Simulation summary

DFT (r2SCAN) gives a Zn atom (bonded to 4 O; 3.98 Å from the defect) at an O vacancy holding two H (charge 0; as two H on metals; the missing O was bonded to 1 In and 2 Ga; nearest metals Ga at 2.1 Å, In at 2.1 Å, Ga at 2.4 Å, Ga at 3.2 Å and In at 3.7 Å) in amorphous phase of In-Ga-Zn-O with 3:2:1 cation stoichiometry (remark: not checked against measurements; a learned potential made the glass; with the core hole its sign may differ) a Zn 1s binding energy shift without final-state effects, relative to the Zn average in the defect-free film of 0.21 eV and a Zn 1s binding energy shift without final-state effects, relative to the same atom in the absence of the defect of -0.14 eV. DFT (r2SCAN) gives a Zn atom (bonded to 4 O; 3.55 Å from the defect) at an O vacancy (charge 0; the missing O was bonded to 1 In and 2 Zn; nearest metals In at 1.3 Å, Zn at 1.7 Å, Zn at 2.7 Å, Zn at 2.8 Å and Zn at 3.2 Å) in amorphous phase of In-Ga-Zn-O with 5:1:6 cation stoichiometry (remark: not checked against measurements; a learned potential made the glass; includes a lasting rearrangement of the glass; with the core hole its sign may differ) a Zn 1s binding energy shift without final-state effects, relative to the Zn average in the defect-free film of -0.12 eV and a Zn 1s binding energy shift without final-state effects, relative to the same atom in the absence of the defect of -0.09 eV. DFT (r2SCAN) predicts that a Zn atom (bonded to 4 O; 2.37 Å from the defect) at interstitial H (charge +1; as a hydroxyl; nearest metals Zn at 2.3 Å, Zn at 2.4 Å, Ga at 2.5 Å, Zn at 2.6 Å and Ga at 2.7 Å) in amorphous phase of In-Ga-Zn-O with 1:3:6 cation stoichiometry (remark: not checked against measurements; a learned potential made the glass; without the cell's charged background, about 0.2 eV higher per unit of positive charge; with the core hole its sign may differ) has a Zn 1s binding energy shift without final-state effects, relative to the Zn average in the defect-free film of 0.17 eV and a Zn 1s binding energy shift without final-state effects, relative to the same atom in the absence of the defect of 0.11 eV. DFT (r2SCAN) predicts that a Zn atom (bonded to 4 O; 3.79 Å from the defect) at an O vacancy (charge +2; the missing O was bonded to 2 Ga and 1 Zn; nearest metals Ga at 1.9 Å, Ga at 2.0 Å, Zn at 2.0 Å, Zn at 3.2 Å and Ga at 3.3 Å) in amorphous ternary oxide containing gallium and zinc in a mole ratio of 2 to 1 (remark: not checked against measurements; a learned potential made the glass; includes a lasting rearrangement of the glass; without the cell's charged background, about 0.2 eV higher per unit of positive charge; with the core hole its sign may differ) has a Zn 1s binding energy shift without final-state effects, relative to the Zn average in the defect-free film of -0.15 eV and a Zn 1s binding energy shift without final-state effects, relative to the same atom in the absence of the defect of 0.14 eV. DFT (r2SCAN) predicts that a Zn atom (bonded to 4 O; 3.57 Å from the defect) at an O vacancy (charge 0; the missing O was bonded to 4 Zn; nearest metals Zn at 1.7 Å, Zn at 1.8 Å, Zn at 1.9 Å, Zn at 2.1 Å and Zn at 3.2 Å) in amorphous ternary oxide containing indium and zinc in a mole ratio of 1 to 5 (remark: not checked against measurements; a learned potential made the glass; it may ionize in a larger cell; with the core hole its sign may differ) has a Zn 1s binding energy shift without final-state effects, relative to the Zn average in the defect-free film of -0.07 eV and a Zn 1s binding energy shift without final-state effects, relative to the same atom in the absence of the defect of 0.06 eV. DFT (r2SCAN) gives a Zn atom (bonded to 4 O; 3.49 Å from the defect) at an O vacancy holding one H (charge +1; as H on metal; the missing O was bonded to 2 In and 2 Zn; nearest metals Zn at 1.7 Å, In at 2.2 Å, In at 2.5 Å, Zn at 2.7 Å and Ga at 3.2 Å) in amorphous phase of In-Ga-Zn-O with 1:1:2 cation stoichiometry (remark: not checked against measurements; a learned potential made the glass; without the cell's charged background, about 0.2 eV higher per unit of positive charge; with the core hole its sign may differ) a Zn 1s binding energy shift without final-state effects, relative to the Zn average in the defect-free film of -0.47 eV and a Zn 1s binding energy shift without final-state effects, relative to the same atom in the absence of the defect of 0.08 eV. DFT (r2SCAN) predicts that a Zn atom (bonded to 4 O; 3.84 Å from the defect) at an O vacancy holding one H (charge +1; as H on metal; the missing O was bonded to 3 In and 1 Zn; nearest metals In at 2.1 Å, In at 2.2 Å, In at 2.6 Å, Zn at 3.3 Å and In at 3.4 Å) in amorphous ternary oxide containing indium and zinc in a mole ratio of 5 to 1 (remark: not checked against measurements; a learned potential made the glass; without the cell's charged background, about 0.2 eV higher per unit of positive charge; with the core hole its sign may differ) has a Zn 1s binding energy shift without final-state effects, relative to the Zn average in the defect-free film of 0.15 eV and a Zn 1s binding energy shift without final-state effects, relative to the same atom in the absence of the defect of 0.06 eV. DFT (r2SCAN) predicts that a Zn atom (bonded to 5 O; 3.62 Å from the defect) at an O vacancy holding two H (charge +2; as one H on metal and a hydroxyl; the missing O was bonded to 2 Ga and 2 Zn; nearest metals Zn at 1.5 Å, Ga at 1.9 Å, Zn at 2.2 Å, Ga at 2.3 Å and Ga at 3.3 Å) in amorphous phase of In-Ga-Zn-O with 1:3:2 cation stoichiometry (remark: not checked against measurements; a learned potential made the glass; without the cell's charged background, about 0.2 eV higher per unit of positive charge; with the core hole its sign may differ) has a Zn 1s binding energy shift without final-state effects, relative to the Zn average in the defect-free film of -0.24 eV and a Zn 1s binding energy shift without final-state effects, relative to the same atom in the absence of the defect of -0.21 eV. DFT (r2SCAN) predicts that a Zn atom (bonded to 5 O; 2.75 Å from the defect) at interstitial H (charge -1; as H on metal; nearest metals Zn at 1.7 Å, Ga at 1.8 Å, Zn at 2.6 Å, Ga at 2.7 Å and Zn at 2.7 Å) in amorphous ternary oxide containing gallium and zinc in a mole ratio of 1 to 1 (remark: not checked against measurements; a learned potential made the glass; usually not the lowest form at this charge; without the cell's charged background, about 0.2 eV higher per unit of positive charge; with the core hole its sign may differ) has a Zn 1s binding energy shift without final-state effects, relative to the Zn average in the defect-free film of 0.13 eV and a Zn 1s binding energy shift without final-state effects, relative to the same atom in the absence of the defect of 0.03 eV. DFT (r2SCAN) predicts that a Zn atom (bonded to 4 O and 1 H; to 4 O without the defect; 1.81 Å from the defect) at interstitial H (charge -1; as H on metal; nearest metals Zn at 1.7 Å, Zn at 1.8 Å, In at 2.9 Å, Zn at 3.0 Å and Zn at 3.2 Å) in amorphous ternary oxide containing indium and zinc in a mole ratio of 1 to 2 (remark: not checked against measurements; a learned potential made the glass; usually not the lowest form at this charge; without the cell's charged background, about 0.2 eV higher per unit of positive charge; with the core hole its sign may differ) has a Zn 1s binding energy shift without final-state effects, relative to the Zn average in the defect-free film of 0.16 eV and a Zn 1s binding energy shift without final-state effects, relative to the same atom in the absence of the defect of -0.21 eV. DFT (r2SCAN) gives a Zn atom (bonded to 4 O; to 5 O without the defect; 3.48 Å from the defect) at an O vacancy with one H 3.0 Å away (charge -1; as H on metal; the missing O was bonded to 1 In and 3 Zn; the metals nearest to the vacant site are Zn at 1.4 Å, Zn at 1.5 Å, In at 2.1 Å, Zn at 2.5 Å and Zn at 3.2 Å) in amorphous ternary oxide containing indium and zinc in a mole ratio of 1 to 3 (remark: not checked against measurements; a learned potential made the glass; it may ionize in a larger cell; metals trap two of the electrons, and in HSE06 such forms are almost never as stable as charge +1; without the cell's charged background, about 0.2 eV higher per unit of positive charge; with the core hole its sign may differ) a Zn 1s binding energy shift without final-state effects, relative to the Zn average in the defect-free film of -0.28 eV and a Zn 1s binding energy shift without final-state effects, relative to the same atom in the absence of the defect of -0.06 eV. DFT (r2SCAN) gives a Zn atom (bonded to 3 O; to 4 O without the defect; 2.27 Å from the defect) at an O vacancy (charge 0; the missing O was bonded to 1 In and 3 Zn; nearest metals Zn at 1.9 Å, In at 2.2 Å, Zn at 2.3 Å, Zn at 2.3 Å and In at 3.3 Å) in amorphous ternary oxide containing indium and zinc in a mole ratio of 2 to 1 (remark: not checked against measurements; a learned potential made the glass; includes a lasting rearrangement of the glass; with the core hole its sign may differ) a Zn 1s binding energy shift without final-state effects, relative to the Zn average in the defect-free film of 0.21 eV and a Zn 1s binding energy shift without final-state effects, relative to the same atom in the absence of the defect of 0.76 eV. DFT (r2SCAN) gives a Zn atom (bonded to 5 O; 3.11 Å from the defect) at interstitial H (charge -1; as H on metal; nearest metals Zn at 1.6 Å, Zn at 1.8 Å, Zn at 3.1 Å, Zn at 3.2 Å and Ga at 3.3 Å) in amorphous ternary oxide containing gallium and zinc in a mole ratio of 1 to 5 (remark: not checked against measurements; a learned potential made the glass; usually not the lowest form at this charge; without the cell's charged background, about 0.2 eV higher per unit of positive charge; with the core hole its sign may differ) a Zn 1s binding energy shift without final-state effects, relative to the Zn average in the defect-free film of -0.22 eV and a Zn 1s binding energy shift without final-state effects, relative to the same atom in the absence of the defect of -0.09 eV. DFT (r2SCAN) predicts that a Zn atom (bonded to 4 O; 2.66 Å from the defect) at an O vacancy (charge +2; the missing O was bonded to 3 In and 1 Zn; nearest metals In at 2.5 Å, In at 2.6 Å, Zn at 2.7 Å, In at 2.9 Å and In at 3.4 Å) in amorphous phase of In-Ga-Zn-O with 3:1:1 cation stoichiometry (remark: not checked against measurements; a learned potential made the glass; without the cell's charged background, about 0.2 eV higher per unit of positive charge; with the core hole its sign may differ) has a Zn 1s binding energy shift without final-state effects, relative to the Zn average in the defect-free film of 0.67 eV and a Zn 1s binding energy shift without final-state effects, relative to the same atom in the absence of the defect of 0.68 eV. DFT (r2SCAN) gives a Zn atom (bonded to 4 O; 3.80 Å from the defect) at an O vacancy holding one H (charge -1; as H on metal; the missing O was bonded to 3 Ga; nearest metals Ga at 1.8 Å, Ga at 1.8 Å, Ga at 2.5 Å, Ga at 3.4 Å and Ga at 3.7 Å) in amorphous Ga-Zn oxide (Ga:Zn = 5:1) (remark: not checked against measurements; a learned potential made the glass; metals trap two of the electrons; without the cell's charged background, about 0.2 eV higher per unit of positive charge; with the core hole its sign may differ) a Zn 1s binding energy shift without final-state effects, relative to the Zn average in the defect-free film of 0.19 eV and a Zn 1s binding energy shift without final-state effects, relative to the same atom in the absence of the defect of -0.19 eV. DFT (r2SCAN) gives a Zn atom (bonded to 6 O; 3.86 Å from the defect) at an O vacancy (charge 0; the missing O was bonded to 3 In; nearest metals In at 1.9 Å, In at 1.9 Å, In at 2.3 Å, Zn at 3.5 Å and Zn at 3.5 Å) in amorphous phase of In-Ga-Zn-O with 3:1:2 cation stoichiometry (remark: not checked against measurements; a learned potential made the glass; with the core hole its sign may differ) a Zn 1s binding energy shift without final-state effects, relative to the Zn average in the defect-free film of 0.05 eV and a Zn 1s binding energy shift without final-state effects, relative to the same atom in the absence of the defect of -0.02 eV. DFT (r2SCAN) gives a Zn atom (with a share of the trapped electrons; neighbours O at 2.01, 2.05 and 2.09 Å; nearest metal In at 2.77 Å; 3.52 Å from the defect) at interstitial H (charge -1; as a hydroxyl; nearest metals Zn at 2.5 Å, In at 2.5 Å, Zn at 2.5 Å, Zn at 2.6 Å and In at 2.7 Å) in amorphous In-Ga-Zn oxide (In:Ga:Zn = 2:1:3) (remark: not checked against measurements; a learned potential made the glass; it may ionize in a larger cell; metals trap two of the electrons, and in HSE06 such forms are almost never as stable as charge +1; without the cell's charged background, about 0.2 eV higher per unit of positive charge; with the core hole its sign may differ) a Zn 1s binding energy shift without final-state effects, relative to the Zn average in the defect-free film of 0.38 eV and a Zn 1s binding energy shift without final-state effects, relative to the same atom in the absence of the defect of 0.33 eV. DFT (r2SCAN) predicts that a Zn atom (bonded to 4 O; 2.67 Å from the defect) at interstitial H (charge -1; as a hydroxyl; nearest metals In at 2.4 Å, Ga at 2.5 Å, In at 2.5 Å, In at 2.6 Å and Zn at 2.7 Å) in amorphous phase of In-Ga-Zn-O with 4:1:1 cation stoichiometry (remark: not checked against measurements; a learned potential made the glass; it may ionize in a larger cell; metals trap two of the electrons, and in HSE06 such forms are almost never as stable as charge +1; includes a lasting rearrangement of the glass; without the cell's charged background, about 0.2 eV higher per unit of positive charge; with the core hole its sign may differ) has a Zn 1s binding energy shift without final-state effects, relative to the Zn average in the defect-free film of 0.41 eV and a Zn 1s binding energy shift without final-state effects, relative to the same atom in the absence of the defect of 0.28 eV. DFT (r2SCAN) gives a Zn atom (neighbours O at 1.96, 1.97, 2.02 and 2.06 Å; nearest metal Zn at 2.86 Å; 3.05 Å from the defect) at interstitial H (charge +1; as a hydroxyl; nearest metals Zn at 2.3 Å, Zn at 2.4 Å, Ga at 2.6 Å, Zn at 2.7 Å and Zn at 3.1 Å) in amorphous ternary oxide containing gallium and zinc in a mole ratio of 1 to 2 (remark: not checked against measurements; a learned potential made the glass; includes a lasting rearrangement of the glass; without the cell's charged background, about 0.2 eV higher per unit of positive charge; with the core hole its sign may differ) a Zn 1s binding energy shift without final-state effects, relative to the Zn average in the defect-free film of 0.17 eV and a Zn 1s binding energy shift without final-state effects, relative to the same atom in the absence of the defect of 0.20 eV. DFT (r2SCAN) gives a Zn atom (bonded to 4 O; 3.11 Å from the defect) at an O vacancy holding one H (charge -1; as H on metal; the missing O was bonded to 1 In and 2 Zn; nearest metals Zn at 1.7 Å, In at 1.9 Å, Zn at 2.0 Å, Zn at 3.1 Å and Zn at 3.4 Å) in amorphous ternary oxide containing indium and zinc in a mole ratio of 1 to 1 (remark: not checked against measurements; a learned potential made the glass; it may ionize in a larger cell; metals trap two of the electrons, and in HSE06 such forms are almost never as stable as charge +1; without the cell's charged background, about 0.2 eV higher per unit of positive charge; with the core hole its sign may differ) a Zn 1s binding energy shift without final-state effects, relative to the Zn average in the defect-free film of 0.02 eV and a Zn 1s binding energy shift without final-state effects, relative to the same atom in the absence of the defect of -0.03 eV. DFT (r2SCAN) predicts that a Zn atom (bonded to 4 O; 3.48 Å from the defect) at an O vacancy with one H 2.9 Å away (charge -1; as H on metal; the missing O was bonded to 2 Ga and 1 Zn; the metals nearest to the vacant site are In at 2.1 Å, In at 2.1 Å, Zn at 2.2 Å, Zn at 3.3 Å and Ga at 3.4 Å) in amorphous In-Ga-Zn oxide (In:Ga:Zn = 2:1:2) (remark: not checked against measurements; a learned potential made the glass; it may ionize in a larger cell; metals trap two of the electrons, and in HSE06 such forms are almost never as stable as charge +1; includes a lasting rearrangement of the glass; without the cell's charged background, about 0.2 eV higher per unit of positive charge; with the core hole its sign may differ) has a Zn 1s binding energy shift without final-state effects, relative to the Zn average in the defect-free film of 0.05 eV and a Zn 1s binding energy shift without final-state effects, relative to the same atom in the absence of the defect of 0.03 eV. DFT (r2SCAN) predicts that a Zn atom (bonded to 5 O; 3.92 Å from the defect) at an O vacancy holding two H (charge 0; as two H on metals; the missing O was bonded to 3 Ga and 1 Zn; nearest metals Ga at 1.7 Å, Ga at 2.0 Å, Ga at 2.4 Å, Zn at 2.7 Å and Ga at 3.5 Å) in amorphous phase of In-Ga-Zn-O with 1:4:1 cation stoichiometry (remark: not checked against measurements; a learned potential made the glass; with the core hole its sign may differ) has a Zn 1s binding energy shift without final-state effects, relative to the Zn average in the defect-free film of -0.34 eV and a Zn 1s binding energy shift without final-state effects, relative to the same atom in the absence of the defect of 0.07 eV. DFT (r2SCAN) predicts that a Zn atom (bonded to 4 O; 3.98 Å from the defect) at an O vacancy holding one H (charge +1; as H on metal; the missing O was bonded to 1 In and 2 Zn; nearest metals Zn at 1.7 Å, Zn at 1.7 Å, Zn at 2.8 Å, In at 3.0 Å and In at 3.3 Å) in amorphous phase of In-Ga-Zn-O with 1:1:4 cation stoichiometry (remark: not checked against measurements; a learned potential made the glass; includes a lasting rearrangement of the glass; without the cell's charged background, about 0.2 eV higher per unit of positive charge; with the core hole its sign may differ) has a Zn 1s binding energy shift without final-state effects, relative to the Zn average in the defect-free film of 0.11 eV and a Zn 1s binding energy shift without final-state effects, relative to the same atom in the absence of the defect of -0.27 eV. DFT (r2SCAN) gives a Zn atom (bonded to 3 O and 1 H; to 4 O without the defect; 1.77 Å from the defect) at interstitial H (charge -1; as H on metal; nearest metals Ga at 1.7 Å, Zn at 1.8 Å, Ga at 2.7 Å, Ga at 3.1 Å and In at 3.2 Å) in amorphous phase of In-Ga-Zn-O with 2:3:1 cation stoichiometry (remark: not checked against measurements; a learned potential made the glass; usually not the lowest form at this charge; without the cell's charged background, about 0.2 eV higher per unit of positive charge; with the core hole its sign may differ) a Zn 1s binding energy shift without final-state effects, relative to the Zn average in the defect-free film of -0.13 eV and a Zn 1s binding energy shift without final-state effects, relative to the same atom in the absence of the defect of -0.03 eV. DFT (r2SCAN) gives a Zn atom (bonded to 4 O; 3.59 Å from the defect) at an O vacancy holding one H (charge +1; as H on metal; the missing O was bonded to 1 In, 1 Ga and 1 Zn; nearest metals Zn at 1.8 Å, In at 2.0 Å, Ga at 2.5 Å, Ga at 3.3 Å and In at 3.7 Å) in a-InGaZnO4 model prepared by cooling at 3 K/ps (remark: not checked against measurements; a learned potential made the glass; without the cell's charged background, about 0.2 eV higher per unit of positive charge; with the core hole its sign may differ) a Zn 1s binding energy shift without final-state effects, relative to the Zn average in the defect-free film of 0.12 eV and a Zn 1s binding energy shift without final-state effects, relative to the same atom in the absence of the defect of -0.07 eV. DFT (r2SCAN) gives a Zn atom (bonded to 4 O; to 5 O without the defect; 1.92 Å from the defect) at an O vacancy (charge 0; the missing O was bonded to 1 In, 1 Ga and 1 Zn; nearest metals Ga at 1.7 Å, Zn at 1.9 Å, In at 2.4 Å, Zn at 3.0 Å and Zn at 3.5 Å) in amorphous phase of In-Ga-Zn-O with 4:2:3 cation stoichiometry (remark: not checked against measurements; a learned potential made the glass; with the core hole its sign may differ) a Zn 1s binding energy shift without final-state effects, relative to the Zn average in the defect-free film of -0.14 eV and a Zn 1s binding energy shift without final-state effects, relative to the same atom in the absence of the defect of 0.60 eV. DFT (r2SCAN) predicts that a Zn atom (bonded to 4 O and 1 H; to 4 O without the defect; 1.77 Å from the defect) at an O vacancy holding one H (charge -1; as H on metal; the missing O was bonded to 2 In and 2 Zn; nearest metals Zn at 1.7 Å, Zn at 2.0 Å, In at 2.3 Å, In at 2.4 Å and Ga at 3.5 Å) in amorphous phase of In-Ga-Zn-O with 5:1:3 cation stoichiometry (remark: not checked against measurements; a learned potential made the glass; it may ionize in a larger cell; metals trap two of the electrons, and in HSE06 such forms are almost never as stable as charge +1; without the cell's charged background, about 0.2 eV higher per unit of positive charge; with the core hole its sign may differ) has a Zn 1s binding energy shift without final-state effects, relative to the Zn average in the defect-free film of 0.63 eV and a Zn 1s binding energy shift without final-state effects, relative to the same atom in the absence of the defect of 0.42 eV.